clean Ru(0001) surface, reaction [C6H5N]H* + Ta(NtBu)(NMe2)3 → [C6H5N]Ta(NtBu)(NMe2)2* + HNMe2 (Ta(NtBu)(NMe2)3 = (tert-butylimido)tris(dimethylamido)tantalum) at a full inhibitor layer of aniline (bound by aniline → C6H6N* + ½ H2; 1.9 per nm²), surface cell area 1.57 nm², p = 10 Pa | transition-state theory on rev-vdW-DF2//r²SCAN+rVV10 (remark: not checked against measurements; with estimated vibrations) | log10 of the rate constant of the reaction from the adsorbed state in s⁻¹ (250 °C): 3.1
the reaction Ru(EtCp)2(g) + 1/2 Si2H6(g) → RuSi(s) + 2 cyclo[C(CHCH3)CHCHCHCH](g) + 5/2 H2(g) | rev-vdW-DF2 (remark: this method missed its lab check, putting depositions too far uphill) | electronic reaction energy: 0.99 eV | reaction free energy with each gas at 1 bar (200 °C): -1.45 eV | reaction free energy with each gas at 1 bar (300 °C): -1.88 eV | reaction free energy with each gas at 1 bar (400 °C): -2.31 eV
dissociation of adsorbed CHOH into adsorbed COH and H on Mo/N-terminated β-Mo2N(001) | harmonic transition-state theory on RPBE//rev-vdW-DF2 (remark: only an estimate, as no saddle converged) | log10 of the backward rate constant in s⁻¹ (300 °C, per site at unit coverages): 6.2
diamond(111), with one H on each top C atom, reaction C-H* + HfCl4 → C-HfCl3* + HCl (ligand exchange on a hydrogen-ended surface), lateral cell area of 0.88 nm² | transition-state theory on HSE06-D3(BJ)//r²SCAN+rVV10 with a ωB97M-V cluster correction (remark: not checked against measurements) | log10 of the rate of crossing the barrier in s⁻¹ (from the gas at 1 Torr, per free site, 100 °C): -40.4 | log10 of the rate of crossing the barrier in s⁻¹ (from the gas at 1 Torr, per free site, 200 °C): -31.7 | log10 of the rate of crossing the barrier in s⁻¹ (from the gas at 1 Torr, per free site, 300 °C): -26.0 | log10 of the rate of crossing the barrier in s⁻¹ (from the gas at 1 Torr, per free site, 400 °C): -22.0 | log10 of the rate constant of crossing the barrier in s⁻¹ (from the adsorbed state, 100 °C): -34.7 | log10 of the rate constant of crossing the barrier in s⁻¹ (from the adsorbed state, 200 °C): -24.8
additional lithium atom in the amorphous ZrSiO4 matrix, net charge +1, mean of the cells | r2SCAN (remark: a learned potential made the glass) | Bader charge of Li (at the transition state of migration): 0.91 e | net spin moment (at the transition state of migration): 0 μB | distance from Li to its nearest atom (at the transition state of migration): 1.83 Å | strain energy of the glass (at the transition state of migration): 0.70 eV
orthorhombic Pca2₁ ZrO2, (111) film, biaxial in-plane strain of -3% | r2SCAN (remark: not checked against measurements) | lattice constant a: 5.214 Å | lattice constant b: 5.021 Å | lattice constant c: 5.051 Å
HF-induced Si–Si bond scission in the silicon model cluster SiH2(SiH3)–SiH3 in the aqueous phase, no further explicit waters, etchant at 1 mol/L, direct path with no adduct | LC-ωPBE-D3(BJ)/SMD//B3LYP-D4 (remark: this method missed its lab check; the change with temperature is unreliable) | log10 of the Eyring rate per bond in s⁻¹ (80 °C, 1 mol/L of etchant): -16.3
the gas-phase reaction AsH2(NiPr2) → AsH3 + iPrN=CMe2 | r²SCAN-D4//PBE0-D3(BJ) (remark: not checked against measurements) | activation enthalpy at 298 K (one step): 213.7 kJ/mol
bare (0001) β-Si3N4, C atom (bonded to 3 H and Si; one of 3 alike) of intact adsorbed SiMe3(NMe2), surface concentration Γ = 0.67 nm⁻² | r²SCAN on r²SCAN+rVV10 geometries (remark: the surface is metastable, as it has a lower form; at best metastable, as a reacted form is lower) | Bader charge of C (ground state): -0.73 e | Bader charge of C (with the core hole, counting its charge): -1.43 e | adsorbate's gain of Bader electrons with the core hole (which overstates the charge transfer): 0.10 | range of the initial-state C 1s shifts over the like atoms (highest less lowest): 0.24 eV
copper in place of an tungsten atom in amorphous Ni55W45, avg. over sites | r2SCAN (remark: a learned potential made the glass) | Bader charge of Cu: -0.21 e | Bader volume of Cu: 11.9 Å³ | magnetic moment of Cu: 0.0 μB | distance from Cu to its nearest atom: 2.42 Å
SiH3 adsorbed on bare Ge(100), with buckled dimers (p(2×2)), coverage 0.78 per nm², intact | r²SCAN+rVV10 | net Bader charge on the adsorbate: 0.16 e | vacuum level shift on adsorption: -0.03 eV | magnitude of the adsorbate's Hirshfeld spin moment: 0.00 μB
Rh [Fm-3m], Zn migration by the vacancy mechanism, path: the lowest for long-range travel, on Rh's site, paired with a vacancy of Rh | PBEsol (remark: a rival form or path lies close; this method missed its lab check) | migration volume (positive if pressure raises the barrier): 1.9 Å³ | slope of the migration barrier with tensile biaxial strain in the (111) plane (minimum over orientations): -68 meV/% | slope of the migration barrier with tensile biaxial strain in the (111) plane (maximum over orientations): -41 meV/% | slope of the migration barrier with tensile strain under uniaxial stress along [100] (minimum over orientations): -114 meV/% | slope of the migration barrier with tensile strain under uniaxial stress along [100] (maximum over orientations): 36 meV/%